r2SCAN predicts that Pt1 Se6 Sr1 (space group #2) (remark: without LO-TO splitting) has an ω_max(Γ) of 263 cm-1.